Relaxed structures from a DFT study of As on C's site at the intrinsic stacking fault on (111) in C (Fd-3m)

They can include metastable forms, forms that only their symmetry keeps from distorting, and reference structures, such as a clean host or a free molecule. Many lattices were held, and may come from another functional. Learned potentials proposed many of the starting structures, and made any amorphous part.

A periodic cell with the fault and a point defect at one site (1 As and 263 C atoms), relaxed in r2SCAN:
264
Lattice="7.5537 -4.3611 0 0 8.7223 0 0 0 22.6721" pbc="T T T"
C 3.778 -2.181 1.511
C 6.296 -2.181 1.511
C 0.002 0 1.511
C 2.519 0 1.511
C 5.037 0 1.511
C 1.261 2.18 1.511
C 3.779 2.18 1.511
C 6.296 2.18 1.511
C 0.001 4.361 1.511
C 2.52 4.361 1.511
C 5.037 4.361 1.511
C 1.26 6.541 1.511
C 5.037 -2.908 2.024
C 1.26 -0.727 2.024
C 3.778 -0.727 2.023
C 6.296 -0.727 2.024
C 0.001 1.453 2.024
C 2.519 1.453 2.024
C 5.038 1.453 2.024
C 1.26 3.634 2.023
C 3.779 3.634 2.024
C 6.297 3.634 2.023
C 0.001 5.814 2.024
C 2.519 5.814 2.024
C 5.036 -2.907 3.563
C 1.26 -0.727 3.563
C 3.778 -0.727 3.562
C 6.295 -0.727 3.563
C 0.001 1.454 3.563
C 2.519 1.454 3.563
C 5.038 1.454 3.563
C 1.26 3.634 3.562
C 3.779 3.635 3.563
C 6.296 3.634 3.562
C 0.001 5.814 3.563
C 2.519 5.814 3.563
C 6.295 -3.634 4.075
C 2.519 -1.455 4.075
C 5.035 -1.453 4.075
C 1.26 0.727 4.076
C 3.779 0.727 4.075
C 6.296 0.727 4.077
C 0.001 2.908 4.075
C 2.52 2.908 4.075
C 5.039 2.908 4.075
C 1.26 5.086 4.075
C 3.778 5.088 4.077
C 0.001 7.268 4.075
C 6.294 -3.634 5.613
C 5.034 -1.452 5.613
C 1.26 0.727 5.615
C 3.78 0.728 5.613
C 6.296 0.727 5.617
C -0.001 2.908 5.613
C 2.52 2.908 5.613
C 5.039 2.909 5.613
C 1.26 5.085 5.613
C 3.778 5.088 5.617
C 0.001 7.267 5.613
C 2.519 7.266 5.613
C 3.777 -2.181 6.129
C 6.29 -2.177 6.122
C 2.521 -0.001 6.124
C 5.036 0.001 6.129
C 1.26 2.183 6.124
C 3.783 2.184 6.122
C 6.297 2.181 6.13
C 0.001 4.36 6.129
C 2.519 4.36 6.129
C 5.037 4.362 6.13
C 7.553 4.36 6.124
C 1.26 6.535 6.122
C 6.286 -2.175 7.656
C 2.523 -0.003 7.66
C 5.036 0.001 7.672
C 1.26 2.186 7.66
C 3.787 2.186 7.656
C 6.297 2.18 7.672
C 0 4.36 7.672
C 2.52 4.36 7.672
C 5.037 4.362 7.672
C 7.55 4.358 7.66
C 1.26 6.531 7.656
C 3.776 6.541 7.672
C 5.034 -2.906 8.184
C 7.536 -2.897 8.154
C 3.778 -0.727 8.187
C 6.292 -0.726 8.184
C 2.537 1.464 8.154
C 5.039 1.455 8.183
C 1.26 3.634 8.186
C 3.781 3.636 8.184
C 6.296 3.634 8.187
C 0.001 5.811 8.184
C 2.518 5.811 8.183
C 1.26 7.974 8.154
C 5.032 -2.904 9.728
C 7.531 -2.894 9.676
C 3.778 -0.727 9.734
C 6.29 -0.725 9.728
C 2.542 1.467 9.676
C 5.041 1.457 9.728
C 1.26 3.635 9.734
C 3.783 3.637 9.728
C 6.295 3.634 9.734
C 0.001 5.809 9.728
C 2.518 5.808 9.728
C 1.26 7.968 9.676
C 1.259 0.727 10.031
C 6.289 -3.63 10.246
C 7.547 -1.45 10.246
C 3.784 0.731 10.246
C 6.295 0.727 10.249
C 2.526 2.911 10.246
C 3.778 5.088 10.249
C 0.001 7.26 10.246
C 2.519 7.26 10.246
C 5.033 -1.452 10.252
C 5.04 2.909 10.252
C 1.26 5.084 10.252
C 5.026 -1.448 11.822
C 7.513 -1.413 11.827
As 1.26 0.726 11.807
C 3.834 0.741 11.827
C 6.295 0.727 11.82
C 2.56 2.949 11.827
C 5.047 2.913 11.822
C 7.539 2.851 11.827
C 1.26 5.076 11.822
C 3.778 5.088 11.82
C 6.239 5.103 11.827
C 2.534 7.212 11.827
C 6.271 -0.698 12.346
C 7.541 1.417 12.346
C 5.074 1.46 12.346
C 3.802 3.663 12.346
C 2.532 5.778 12.346
C 4.999 5.821 12.346
C 7.365 -2.798 12.42
C 3.777 -0.727 12.353
C 2.708 1.563 12.42
C 1.26 3.634 12.353
C 6.295 3.634 12.353
C 1.26 7.776 12.42
C 7.513 -2.884 13.95
C 3.775 -0.726 13.92
C 6.287 -0.718 13.917
C 7.551 1.441 13.917
C 2.56 1.477 13.95
C 5.049 1.457 13.917
C 1.26 3.632 13.92
C 3.787 3.643 13.917
C 6.298 3.635 13.92
C 2.522 5.802 13.917
C 5.024 5.818 13.917
C 1.26 7.947 13.95
C 5.033 -1.452 14.435
C 7.546 -1.442 14.45
C 1.26 0.727 14.425
C 3.793 0.728 14.45
C 6.296 0.727 14.44
C 2.528 2.92 14.45
C 5.041 2.909 14.435
C 7.548 2.893 14.45
C 1.26 5.083 14.435
C 3.778 5.088 14.44
C 6.28 5.089 14.45
C 2.525 7.254 14.45
C 5.036 -1.453 15.977
C 7.552 -1.448 15.982
C 1.26 0.727 15.97
C 3.785 0.726 15.983
C 6.296 0.727 15.98
C 2.521 2.914 15.983
C 5.038 2.908 15.977
C 7.55 2.902 15.983
C 1.26 5.087 15.978
C 3.778 5.088 15.98
C 6.289 5.087 15.983
C 2.523 7.263 15.983
C 3.78 -2.182 16.494
C 6.294 -2.18 16.492
C 2.521 -0.001 16.487
C 5.039 -0.001 16.494
C 1.26 2.183 16.487
C 3.78 2.181 16.492
C 6.294 2.179 16.494
C 0.001 4.363 16.494
C 2.519 4.363 16.494
C 5.035 4.36 16.494
C 7.553 4.36 16.487
C 1.26 6.539 16.492
C 3.779 -2.181 18.032
C 6.295 -2.181 18.03
C 0.001 0 18.028
C 2.519 0 18.028
C 5.038 -0.001 18.032
C 1.26 2.18 18.028
C 3.779 2.181 18.031
C 6.295 2.18 18.032
C 0.001 4.362 18.032
C 2.519 4.362 18.032
C 5.036 4.36 18.032
C 1.26 6.541 18.031
C 5.037 -2.908 18.544
C 1.26 -0.727 18.541
C 3.778 -0.727 18.542
C 6.296 -0.727 18.544
C 0.001 1.453 18.541
C 2.519 1.453 18.541
C 5.037 1.453 18.544
C 1.26 3.634 18.542
C 3.778 3.634 18.544
C 6.296 3.634 18.542
C 0.001 5.815 18.544
C 2.52 5.815 18.544
C 5.038 -2.908 20.082
C 1.261 -0.727 20.081
C 3.778 -0.727 20.081
C 6.297 -0.727 20.082
C 0.002 1.453 20.08
C 2.519 1.453 20.081
C 5.037 1.453 20.082
C 1.261 3.634 20.081
C 3.778 3.634 20.082
C 6.297 3.634 20.081
C 0.002 5.815 20.082
C 2.519 5.815 20.082
C 6.297 -3.635 20.593
C 2.519 -1.454 20.593
C 5.037 -1.454 20.594
C 1.261 0.726 20.593
C 3.778 0.726 20.593
C 6.296 0.726 20.594
C 0.002 2.907 20.593
C 2.519 2.907 20.593
C 5.037 2.907 20.594
C 1.261 5.088 20.594
C 3.778 5.088 20.594
C 0.002 7.268 20.593
C 6.296 -3.634 22.132
C 2.519 -1.454 22.132
C 5.037 -1.454 22.132
C 1.26 0.727 22.132
C 3.778 0.727 22.132
C 6.296 0.727 22.132
C 0.001 2.907 22.132
C 2.52 2.907 22.132
C 5.037 2.907 22.132
C 1.26 5.088 22.132
C 3.778 5.088 22.132
C 0.002 7.268 22.132
C 3.778 -2.181 22.644
C 6.296 -2.181 22.645
C 0.002 0 22.644
C 2.519 0 22.644
C 5.037 0 22.644
C 1.26 2.18 22.644
C 3.778 2.18 22.645
C 6.296 2.18 22.644
C 0.002 4.361 22.644
C 2.519 4.361 22.644
C 5.037 4.361 22.644
C 1.26 6.541 22.644

A periodic cell with the fault and a point defect at one site (1 As and 263 C atoms), relaxed in r2SCAN:
264
Lattice="7.5537 -4.3611 0 0 8.7223 0 0 0 22.6721" pbc="T T T"
C 3.777 -2.181 1.509
C 6.295 -2.181 1.51
C 0.001 0 1.509
C 2.518 0 1.509
C 5.036 0 1.509
C 1.26 2.18 1.509
C 3.777 2.18 1.509
C 6.296 2.181 1.509
C 0.001 4.361 1.509
C 2.518 4.361 1.509
C 5.036 4.361 1.509
C 1.26 6.542 1.509
C 5.036 -2.907 2.022
C 1.26 -0.727 2.022
C 3.777 -0.726 2.021
C 6.295 -0.727 2.021
C 0.001 1.453 2.022
C 2.518 1.454 2.022
C 5.036 1.454 2.022
C 1.259 3.633 2.021
C 3.777 3.634 2.022
C 6.296 3.635 2.021
C 0.001 5.815 2.022
C 2.518 5.815 2.022
C 5.036 -2.907 3.56
C 1.26 -0.727 3.562
C 3.777 -0.726 3.559
C 6.295 -0.726 3.56
C 0.001 1.454 3.562
C 2.519 1.454 3.562
C 5.037 1.454 3.56
C 1.26 3.633 3.559
C 3.778 3.635 3.56
C 6.296 3.635 3.559
C 0.001 5.814 3.56
C 2.519 5.814 3.56
C 6.295 -3.634 4.073
C 2.519 -1.454 4.073
C 5.034 -1.452 4.07
C 1.26 0.727 4.076
C 3.778 0.727 4.073
C 6.295 0.727 4.074
C 0 2.907 4.073
C 2.519 2.907 4.073
C 5.039 2.909 4.071
C 1.26 5.085 4.071
C 3.778 5.088 4.074
C 0.001 7.268 4.073
C 6.294 -3.633 5.612
C 5.031 -1.451 5.607
C 7.552 -1.453 5.612
C 1.26 0.727 5.618
C 3.78 0.728 5.612
C 6.296 0.727 5.614
C 2.521 2.908 5.612
C 5.042 2.91 5.607
C 1.26 5.082 5.607
C 3.778 5.088 5.614
C 0.001 7.266 5.612
C 2.518 7.266 5.612
C 3.776 -2.18 6.126
C 6.285 -2.174 6.114
C 2.52 -0.001 6.127
C 5.035 0.002 6.126
C 1.26 2.182 6.127
C 3.788 2.187 6.114
C 6.298 2.181 6.126
C 0 4.359 6.126
C 2.52 4.359 6.126
C 5.038 4.363 6.126
C 1.26 6.529 6.114
C -0.001 8.721 6.127
C 6.274 -2.168 7.642
C 3.799 2.193 7.642
C 1.26 6.517 7.642
C 2.528 -0.005 7.669
C 5.036 0.004 7.668
C 7.551 -0.002 7.668
C 1.26 2.191 7.669
C 6.299 2.179 7.668
C 2.522 4.359 7.668
C 5.037 4.365 7.668
C 7.546 4.356 7.669
C 3.774 6.54 7.668
C 7.516 -2.885 8.149
C 2.557 1.476 8.149
C 1.26 7.951 8.149
C 3.78 -0.728 8.185
C 6.287 -0.719 8.18
C 7.553 1.443 8.181
C 5.047 1.458 8.181
C 1.26 3.637 8.185
C 3.786 3.642 8.181
C 6.293 3.633 8.185
C 2.521 5.804 8.181
C 5.026 5.819 8.18
C 7.37 -2.801 9.661
C 3.779 -0.727 9.729
C 6.271 -0.7 9.732
C 7.543 1.419 9.733
C 5.072 1.461 9.733
C 2.704 1.561 9.66
C 1.26 3.636 9.729
C 6.294 3.634 9.729
C 3.802 3.661 9.733
C 2.53 5.781 9.732
C 5.001 5.823 9.732
C 1.26 7.782 9.66
C 7.515 -1.413 10.248
C 3.833 0.741 10.248
C 2.559 2.949 10.248
C 7.539 2.853 10.248
C 6.24 5.102 10.248
C 2.534 7.214 10.248
C 5.027 -1.448 10.254
As 1.26 0.727 10.265
C 6.296 0.727 10.252
C 5.047 2.913 10.254
C 1.26 5.077 10.254
C 3.778 5.088 10.252
C 6.289 -3.631 11.83
C 5.034 -1.452 11.824
C 7.548 -1.449 11.83
C 3.784 0.73 11.83
C 6.296 0.727 11.824
C 2.525 2.912 11.83
C 5.039 2.909 11.824
C 1.26 5.085 11.824
C 3.778 5.088 11.824
C 0 7.261 11.83
C 2.519 7.261 11.83
C 1.26 0.727 12.038
C 3.779 -0.727 12.347
C 1.26 3.636 12.347
C 6.294 3.634 12.347
C 5.031 -2.905 12.352
C 7.533 -2.894 12.403
C 6.291 -0.723 12.352
C 2.541 1.467 12.403
C 5.042 1.456 12.352
C 3.782 3.638 12.352
C 0 5.809 12.352
C 2.52 5.809 12.352
C 1.26 7.97 12.403
C 5.032 -2.906 13.917
C 7.537 -2.897 13.949
C 3.776 -0.726 13.917
C 6.292 -0.724 13.917
C 2.535 1.463 13.95
C 5.04 1.456 13.917
C 1.26 3.633 13.917
C 3.781 3.637 13.917
C 6.297 3.635 13.917
C 0 5.811 13.918
C 2.519 5.811 13.917
C 1.259 7.976 13.95
C 5.034 -1.452 14.435
C 7.551 -1.448 14.445
C 3.784 0.727 14.445
C 6.295 0.727 14.435
C 2.522 2.913 14.445
C 5.038 2.909 14.435
C 7.551 2.901 14.446
C 1.26 5.086 14.435
C 3.777 5.088 14.436
C 6.289 5.089 14.445
C 2.521 7.262 14.445
C 1.259 0.727 14.455
C 5.036 -1.453 15.976
C 1.259 0.727 15.984
C 3.781 0.726 15.981
C 6.295 0.727 15.976
C -0.001 2.911 15.981
C 2.519 2.912 15.981
C 5.037 2.908 15.976
C 7.551 2.905 15.981
C 1.259 5.087 15.976
C 3.777 5.088 15.976
C 6.291 5.087 15.98
C 2.521 7.266 15.981
C 3.779 -2.182 16.492
C 6.294 -2.18 16.49
C 2.52 -0.001 16.492
C 5.038 -0.001 16.492
C 1.259 2.183 16.492
C 3.779 2.181 16.491
C 6.294 2.179 16.492
C 0 4.363 16.491
C 2.519 4.363 16.492
C 5.035 4.361 16.492
C 7.552 4.36 16.492
C 1.259 6.54 16.491
C 3.778 -2.181 18.03
C 6.295 -2.18 18.029
C -0.001 0 18.03
C 2.519 0 18.03
C 5.037 -0.001 18.03
C 1.259 2.181 18.03
C 3.778 2.181 18.029
C 6.294 2.18 18.03
C 0 4.362 18.03
C 2.518 4.362 18.03
C 5.035 4.361 18.03
C 1.259 6.541 18.029
C 5.036 -2.908 18.542
C 1.259 -0.727 18.541
C 3.778 -0.727 18.542
C 6.295 -0.727 18.542
C 0 1.454 18.541
C 2.519 1.454 18.541
C 5.036 1.453 18.542
C 1.259 3.635 18.542
C 3.777 3.634 18.542
C 6.295 3.634 18.542
C 0 5.815 18.542
C 2.519 5.815 18.542
C 5.037 -2.908 20.08
C 1.259 -0.727 20.08
C 3.778 -0.727 20.08
C 6.296 -0.727 20.08
C 0.001 1.454 20.08
C 2.519 1.454 20.08
C 5.036 1.453 20.08
C 1.26 3.634 20.08
C 3.777 3.634 20.08
C 6.295 3.634 20.08
C 0.001 5.815 20.08
C 2.519 5.815 20.08
C 6.295 -3.635 20.592
C 2.518 -1.454 20.592
C 5.037 -1.454 20.592
C 1.26 0.727 20.592
C 3.777 0.727 20.592
C 6.295 0.727 20.592
C 0.001 2.907 20.592
C 2.518 2.907 20.592
C 5.036 2.907 20.592
C 1.26 5.088 20.592
C 3.777 5.088 20.592
C 0.001 7.268 20.592
C 6.295 -3.634 22.131
C 2.518 -1.454 22.13
C 5.036 -1.454 22.131
C 1.26 0.727 22.13
C 3.777 0.727 22.13
C 6.295 0.727 22.131
C 0.001 2.907 22.13
C 2.518 2.907 22.13
C 5.036 2.907 22.131
C 1.259 5.088 22.131
C 3.777 5.088 22.131
C 0.001 7.268 22.13
C 3.777 -2.181 22.643
C 6.295 -2.181 22.643
C 0.001 0 22.643
C 2.518 0 22.643
C 5.036 0 22.643
C 1.259 2.18 22.643
C 3.777 2.18 22.643
C 6.295 2.18 22.643
C 0.001 4.361 22.643
C 2.518 4.361 22.643
C 5.036 4.361 22.643
C 1.259 6.542 22.643

A periodic cell with the fault and a point defect at one site (1 As and 263 C atoms), relaxed in r2SCAN:
264
Lattice="7.5537 -4.3611 0 0 8.7223 0 0 0 22.6721" pbc="T T T"
C 3.777 -2.181 1.506
C 6.295 -2.18 1.506
C 0.001 0 1.505
C 2.518 0 1.506
C 5.036 0 1.505
C 1.259 2.181 1.507
C 3.778 2.18 1.507
C 6.296 2.181 1.506
C 0 4.361 1.506
C 2.518 4.361 1.505
C 5.037 4.361 1.506
C 1.259 6.541 1.506
C 5.036 -2.908 2.019
C 1.259 -0.728 2.018
C 3.778 -0.728 2.018
C 6.294 -0.726 2.018
C 0 1.454 2.018
C 2.518 1.454 2.019
C 5.037 1.454 2.018
C 1.259 3.635 2.018
C 3.778 3.635 2.018
C 6.297 3.635 2.018
C 0 5.815 2.019
C 2.518 5.813 2.018
C 5.036 -2.907 3.559
C 7.552 -2.907 3.557
C 3.778 -0.729 3.556
C 6.293 -0.726 3.556
C 2.518 1.454 3.558
C 5.038 1.454 3.557
C 1.258 3.636 3.557
C 3.779 3.635 3.557
C 6.297 3.636 3.556
C 0 5.815 3.559
C 2.518 5.812 3.556
C 1.259 7.993 3.557
C 6.295 -3.634 4.072
C 5.036 -1.454 4.072
C 7.549 -1.451 4.065
C 1.257 0.726 4.068
C 3.779 0.725 4.068
C 6.295 0.727 4.072
C 2.518 2.91 4.068
C 5.041 2.91 4.065
C 1.259 5.088 4.072
C 3.778 5.088 4.072
C 0.001 7.268 4.072
C 2.518 7.262 4.065
C 6.294 -3.633 5.615
C 5.036 -1.455 5.615
C 7.545 -1.449 5.6
C 1.254 0.724 5.604
C 3.783 0.724 5.604
C 6.296 0.728 5.614
C 2.518 2.914 5.604
C 5.045 2.912 5.6
C 1.258 5.088 5.614
C 3.778 5.088 5.615
C 0.001 7.268 5.615
C 2.518 7.259 5.6
C 6.293 -2.18 6.127
C 2.518 -0.021 6.098
C 5.039 -0.002 6.128
C 1.241 2.191 6.098
C 3.796 2.191 6.098
C 6.297 2.181 6.127
C -0.001 4.362 6.127
C 2.518 4.365 6.128
C 5.037 4.362 6.127
C 7.551 4.36 6.128
C 1.259 6.54 6.127
C 3.778 6.54 6.127
C 2.518 -0.025 7.623
C 1.237 2.193 7.623
C 3.799 2.193 7.623
C 3.779 -2.182 7.673
C 6.293 -2.181 7.673
C 5.043 -0.004 7.673
C 6.297 2.18 7.673
C 0 4.363 7.673
C 2.518 4.369 7.673
C 5.036 4.363 7.673
C 7.547 4.357 7.673
C 1.258 6.541 7.673
C 2.518 1.454 7.971
C 5.036 -2.907 8.19
C 7.546 -2.914 8.186
C 3.787 -0.731 8.186
C 6.301 -0.73 8.193
C 5.045 1.447 8.186
C 1.261 3.645 8.186
C 3.776 3.645 8.186
C 6.289 3.631 8.193
C 0 5.815 8.19
C 2.518 5.822 8.193
C 1.249 7.992 8.186
C 5.036 -2.907 9.739
C 7.497 -2.92 9.747
C 3.817 -0.77 9.747
C 6.304 -0.732 9.741
C 5.094 1.441 9.747
As 2.518 1.454 9.744
C 6.286 3.629 9.741
C 1.241 3.69 9.747
C 3.795 3.69 9.747
C 0 5.815 9.739
C 2.518 5.826 9.741
C 1.22 7.952 9.747
C 2.518 -1.455 10.269
C 5.059 -1.482 10.26
C 1.068 0.616 10.338
C 3.969 0.616 10.338
C 6.331 0.721 10.26
C 0 2.908 10.269
C 5.037 2.908 10.269
C 7.531 2.879 10.26
C 2.518 3.129 10.338
C 1.246 5.122 10.26
C 3.79 5.122 10.26
C 6.259 5.082 10.26
C 2.518 -1.452 11.836
C 5.044 -1.463 11.833
C 6.307 0.724 11.833
C 0.002 2.906 11.836
C 5.034 2.906 11.836
C 7.546 2.899 11.833
C 1.256 5.1 11.833
C 3.781 5.1 11.833
C 6.283 5.085 11.833
C 1.215 0.701 11.866
C 3.821 0.701 11.866
C 2.518 2.958 11.866
C 2.518 1.454 12.344
C 5.036 -2.907 12.359
C 7.538 -2.909 12.371
C 3.787 -0.74 12.371
C 6.298 -0.729 12.355
C 5.053 1.452 12.37
C 1.253 3.649 12.371
C 3.784 3.649 12.371
C 6.292 3.632 12.355
C 0 5.815 12.359
C 2.518 5.819 12.355
C 1.25 7.982 12.371
C 5.036 -2.908 13.921
C 7.548 -2.906 13.925
C 3.779 -0.733 13.925
C 6.295 -0.727 13.92
C 2.518 1.454 13.913
C 5.043 1.455 13.925
C 1.255 3.639 13.925
C 3.781 3.639 13.925
C 6.296 3.634 13.919
C 0 5.815 13.921
C 2.518 5.814 13.92
C 1.257 7.989 13.925
C 5.038 -1.455 14.44
C 7.552 -1.453 14.44
C 1.258 0.726 14.435
C 3.779 0.726 14.435
C 6.297 0.726 14.44
C 2.518 2.909 14.435
C 5.038 2.909 14.44
C 7.553 2.906 14.44
C 1.259 5.09 14.44
C 3.778 5.09 14.44
C 6.293 5.087 14.44
C 2.518 7.266 14.44
C 6.294 -3.635 15.976
C 2.518 -1.455 15.976
C 5.037 -1.454 15.976
C 1.26 0.727 15.973
C 3.777 0.727 15.973
C 6.296 0.726 15.976
C 0 2.908 15.976
C 2.518 2.907 15.973
C 5.037 2.908 15.976
C 1.259 5.089 15.976
C 3.777 5.089 15.976
C -0.001 7.268 15.976
C 3.777 -2.181 16.489
C 6.295 -2.181 16.489
C 0 0 16.487
C 2.518 0 16.487
C 5.036 0 16.487
C 1.259 2.181 16.487
C 3.777 2.181 16.487
C 6.295 2.18 16.489
C 0.001 4.361 16.489
C 2.518 4.361 16.487
C 5.036 4.361 16.489
C 1.259 6.542 16.489
C 3.777 -2.181 18.026
C 6.295 -2.181 18.026
C 0.001 0 18.026
C 2.518 0 18.025
C 5.036 0 18.026
C 1.259 2.18 18.025
C 3.777 2.18 18.025
C 6.295 2.18 18.026
C 0 4.361 18.026
C 2.518 4.361 18.026
C 5.036 4.361 18.026
C 1.259 6.542 18.026
C 5.036 -2.908 18.539
C 1.259 -0.727 18.538
C 3.777 -0.727 18.538
C 6.295 -0.727 18.538
C 0 1.454 18.538
C 2.518 1.454 18.538
C 5.036 1.454 18.538
C 1.259 3.634 18.538
C 3.777 3.634 18.538
C 6.295 3.634 18.538
C 0 5.815 18.539
C 2.518 5.815 18.538
C 5.036 -2.908 20.077
C 1.259 -0.727 20.077
C 3.777 -0.727 20.077
C 6.295 -0.727 20.077
C 0 1.454 20.077
C 2.518 1.454 20.076
C 5.036 1.454 20.077
C 1.259 3.634 20.077
C 3.777 3.634 20.077
C 6.295 3.634 20.077
C 0 5.815 20.077
C 2.518 5.815 20.077
C 6.295 -3.634 20.589
C 2.518 -1.454 20.589
C 5.036 -1.454 20.589
C 1.259 0.727 20.589
C 3.777 0.727 20.589
C 6.295 0.727 20.589
C 0 2.907 20.589
C 2.518 2.907 20.589
C 5.036 2.907 20.589
C 1.259 5.088 20.589
C 3.777 5.088 20.589
C 0 7.269 20.589
C 6.295 -3.634 22.127
C 2.518 -1.454 22.127
C 5.036 -1.454 22.127
C 1.259 0.727 22.127
C 3.777 0.727 22.127
C 6.295 0.727 22.127
C 0 2.907 22.127
C 2.518 2.907 22.127
C 5.036 2.907 22.127
C 1.259 5.088 22.127
C 3.777 5.088 22.127
C 0 7.269 22.127
C 3.777 -2.181 22.64
C 6.295 -2.181 22.639
C 0.001 0 22.639
C 2.518 0 22.64
C 5.036 0 22.639
C 1.259 2.18 22.64
C 3.777 2.18 22.64
C 6.295 2.181 22.64
C 0 4.361 22.64
C 2.518 4.361 22.639
C 5.036 4.361 22.64
C 1.259 6.541 22.64
